KCdAsCl6 [P312] | r²SCAN+rVV10 | ab-plane effective electron mass: 1.8 m₀ | electron m* (∥ c): 1.1 m₀
LiNpBr6 [R-3] | r²SCAN+rVV10 | ab-plane effective electron mass: 6.6 m₀ | electron m* (∥ c): 39 m₀
Rb2IrH7 [C2/c] | r2SCAN | me* at 6° from [10−1]: 0.80 m₀ | me*[010]: 1.2 m₀ | me* at 9° from [101]: 1.3 m₀
Ca2LaSbO6 [R-3] | r2SCAN | ab-plane effective electron mass: 0.59 m₀ | electron m* (∥ c): 0.57 m₀
CoMo2Sb2O10 [C2/c] | r²SCAN+U | electron m* (∥ c): 1.7 m₀ | me*[010]: 3.7 m₀
Fr2NaAsO4 [P21/m] | r2SCAN | me* at 13° from [10−1]: 0.33 m₀ | electron effective mass perpendicular to that direction: 0.35 m₀
NaLi2IBr2 [Cmc21] | r²SCAN+rVV10 | me*[010]: 0.37 m₀ | electron m* (∥ c): 0.38 m₀ | electron effective mass along the a axis: 0.40 m₀
TlHg2AlBr4 [P1] | r²SCAN+rVV10 | me* at 10° from [1−10]: 0.36 m₀ | me* at 23° from [111]: 1.2 m₀ | me* at 16° from [11−1]: 1.9 m₀
C14H14Sn [P-1] | r²SCAN+rVV10 | me* at 24° from [101]: 3.2 m₀ | me* at 4° from [10−1]: 7.7 m₀
Lu2CuB4O10 [P21/c] | r2SCAN | me* at 12° from [10−1]: 10 m₀ | me*[010]: 21 m₀ | me* at 26° from [101]: 25 m₀
Rb2NpSnTe4 [P2/m] | r²SCAN+rVV10 | electron effective mass along the a axis: 1.9 m₀ | me*[010]: 4.5 m₀
Ge2SiAs3 [C2/m] | r²SCAN+rVV10 | electron effective mass at 2° from the normal to the ab plane: 0.18 m₀ | electron m* at 2° relative to the a axis: 0.37 m₀ | me*[010]: 0.38 m₀